At the r2SCAN level, an O vacancy in a stack of amorphous HfO2 between TaN(001) electrodes (3.8 Å from the electrode's outer plane at interface 1, in the amorphous HfO2, at a site bonded to 3 Hf, 8.0×10¹³ per cm²) (remark: one site in one model; not checked against measurements) shows a formation energy with EF at the electrode Fermi level, relative to O2 molecules of 6.04 eV, a gettering energy of this site's O into interior interstitial sites of the electrode (negative = favorable) of 5.02 eV, an O scavenging energy with this site's O substituting at an already empty N site in the electrode (negative = energy gain) of 4.13 eV and a relocation energy of oxygen from this site to the nearest interface (negative if favorable) of 0.74 eV.
At the HSE06 level, N on O's site in a stack of amorphous ZrO2 between TiN(001) electrodes with 5.2 more O per nm² (9.7 Å from the electrode's outer plane at interface 2, in the amorphous ZrO2, at a site bonded to 4 Zr, 8.6×10¹³ per cm²) (remark: one site in one model; the defect moves or rebonds away from this site; not checked against measurements) shows an E_f at the electrode's EF (N2 and O2 molecule references) of 3.95 eV.
At the PBEsol level, interstitial O in a stack of amorphous Al2O3 sandwiched between W(110) electrodes, with an excess of 6.2 O per nm² (1.4 Å from the electrode's outer plane at interface 1, 8.8×10¹³ per cm²) (remark: one site in one model; not checked against measurements) shows a formation energy with EF at the electrode Fermi level, relative to O2 molecules of -4.37 eV.
According to HSE06, a Ta vacancy in a stack of amorphous Al2O3 between TaN(001) electrodes with 4.8 more O per nm² (in the electrode's outer plane at interface 1, at a site bonded to 5 N + 1 O, 8.0×10¹³ per cm²) (remark: one site in one model; a hybrid's energy for a metal is a doubtful reference; not checked against measurements) has a formation energy at the electrode's Fermi level (against bcc Ta) of 1.31 eV.